DFT results

At the AM05 level, a Ru substitutional on Sn in CaSnO3 (R-3) (1/8 substitution) (remark: doubtful: it includes the strain energy of another functional's geometry) shows a substitution energy of 3.2 eV.

According to DFT-r2SCAN, an As substitutional on C in CN (Pnnm) (1/16 substitution) has a substitution energy of 7.2 eV.

At the PET-OMat-S (machine-learned potential) level, a C substitutional on B (site 3 of 3) in GdB4 (P4/mbm) (1/32 substitution) shows a substitution energy of 1.4 eV.

At the DFT-HSE06 level, a Si substitutional on In (next to 4 Ga and 8 In) in In6GaBi (P4/mmm) (1/24 substitution) (remark: doubtful: this method may have relaxed the cell to another structure than the given one) shows a substitution energy of 1.0 eV.

At the optPBE-vdW level, an Ir substitutional on Ga in full-Heusler FeCo2Ga (1/8 substitution) (remark: doubtful: it includes the strain energy of another functional's geometry) shows a substitution energy of 1.4 eV.

At the DFT-r2SCAN level, an Ag substitutional on Pt (site 2 of 3) in tetragonal Pt3Al (P4/mbm) (1/24 substitution) shows a substitution energy of 0.7 eV.

At the DFT-PBEsol level, a Cu substitutional on Ni in MgNiSi3 (C2/m) (1/10 substitution) shows a substitution energy of 1.3 eV.

At the AM05 level, Ca substituting for La in La2Cu2O5 (Pbam) (1 in 8) (remark: doubtful: it includes the strain energy of another functional's geometry) shows a substitution energy of 2.0 eV.

At the DFT-HSE06 level, a Mn substitutional on Ir (11-fold site) in Ir3Si2 (P-3m1) (1/18 substitution) (remark: doubtful: it includes the strain energy of another functional's geometry) shows a substitution energy of 1.5 eV.

At the DFT-r2SCAN level, a Mo substitutional on Fe in FeAl (Pm-3m) (1/16 substitution) (remark: doubtful: it includes the strain energy of another functional's geometry) shows a substitution energy of -0.8 eV.

At the PET-OMat-S (machine-learned potential) level, a S substitutional on N in WN2 (Fd-3m) (1/16 substitution) shows a substitution energy of 0.2 eV.

At the r²SCAN+rVV10 level, an Ag substitutional on Cu in ZrCuGe (P4/nmm) (1/8 substitution) shows a substitution energy of 0.7 eV.